Computed values

formula, case, method, remark, result
a free-standing (-111) film of 5 cation layers cut from monoclinic (P21/c) ZrO2, with 1 H2O taken up on each face per 44 Å² cell, r2SCAN+rVV10, not checked against measurements, energy relative to the bulk monoclinic (P21/c) phase and free H2O at 0 K 221.4 meV per cation
"substrate-free Hf0.5Zr0.5O2 film with a thickness of 8 cation layers, cut parallel to the (110) plane of the polar Pca21 crystal", "polar axis c, Hf and Zr in alternate planes, with 4 H2O taken up on each face per 37 Å² cell", LDA on r2SCAN+rVV10 geometries, not checked against measurements, energy relative to the bulk monoclinic (P21/c) phase and free H2O at 0 K -294.9 meV per cation; energy of the crystal that it was cut from relative to the bulk monoclinic (P21/c) phase 43.9 meV per cation